formula & symmetry & case & method & remark & result \\
\hline
Sn$_{2}$SrO$_{3}$ & Pcca & electrons in the conduction band & HSE06 + SOC & - & max. power factor/τ (T = 300 K) 10 ×10¹⁰ W/(m K² s); max. power factor/τ (T = 600 K) 24 ×10¹⁰ W/(m K² s); max. power factor/τ (T = 900 K) 35 ×10¹⁰ W/(m K² s) \\
BiCuSF2 & Cmcm & holes & r2SCAN + SOC & - & max. power factor/τ (T = 300 K) 12 ×10¹⁰ W/(m K² s); max. power factor/τ (T = 600 K) 29 ×10¹⁰ W/(m K² s); max. power factor/τ (T = 900 K) 36 ×10¹⁰ W/(m K² s) \\
GaMgSm & P$\bar{6}$2m & electrons in the conduction band & r2SCAN + SOC & The undoped crystal's own electrons and holes change the coefficient by 10 μV/K or more up to 10²¹ per cm³ at 300 K, up to 10²¹ at 600 K and up to 10²¹ at 900 K, and the second set's often at heavier doping and lower temperature too. Those values hang on the overlap, and on giving electrons and holes the same relaxation time. r2SCAN can close a real gap. In the DFT code and without spin-orbit coupling, HSE06 gives these bands no gap & max. power factor/τ (T = 300 K) 7.3 ×10¹⁰ W/(m K² s); max. power factor/τ (T = 600 K) 21 ×10¹⁰ W/(m K² s); max. power factor/τ (T = 900 K) 27 ×10¹⁰ W/(m K² s) \\
UPb$_{2}$CaO$_{6}$ & P2$_{1}$/c & electrons in the conduction band & HSE06 + SOC & The electrons are so heavy that they may hop rather than move in bands, which the calculation assumes & max. power factor/τ (T = 300 K) 5.1 ×10¹⁰ W/(m K² s); max. power factor/τ (T = 600 K) 5.0 ×10¹⁰ W/(m K² s); max. power factor/τ (T = 900 K) 4.1 ×10¹⁰ W/(m K² s) \\
Ca5SnS6 & C2/m & holes & HSE06 + SOC & - & max. power factor/τ (T = 300 K) 13 ×10¹⁰ W/(m K² s); max. power factor/τ (T = 600 K) 19 ×10¹⁰ W/(m K² s); max. power factor/τ (T = 900 K) 19 ×10¹⁰ W/(m K² s) \\
MoMgCa$_{2}$O$_{6}$ & P2$_{1}$/c & electrons in the conduction band & HSE06 + SOC & - & max. power factor/τ (T = 300 K) 15 ×10¹⁰ W/(m K² s); max. power factor/τ (T = 600 K) 29 ×10¹⁰ W/(m K² s); max. power factor/τ (T = 900 K) 33 ×10¹⁰ W/(m K² s) \\
ScInSe2 & R-3m & electrons & HSE06 + SOC & - & maximum power factor divided by relaxation time at 300 K with a Seebeck coefficient magnitude of at least 100 μV/K 12 ×10¹⁰ W/(m K² s) \\
half-Heusler PdScSb & - & electrons in the conduction band & r2SCAN + SOC & The undoped crystal's own electrons and holes change the coefficient by 10 μV/K or more up to 10¹⁸ per cm³ at 300 K, up to 10¹⁹ at 600 K and up to 10²⁰ at 900 K, and the second set's often at heavier doping and lower temperature too. Those values, of which some even have their sign reversed, hang on the gap, and on giving electrons and holes the same relaxation time. HSE06 gives these bands a gap of 0.40 eV & max. power factor/τ (T = 300 K) 21 ×10¹⁰ W/(m K² s); max. power factor/τ (T = 600 K) 52 ×10¹⁰ W/(m K² s); max. power factor/τ (T = 900 K) 87 ×10¹⁰ W/(m K² s) \\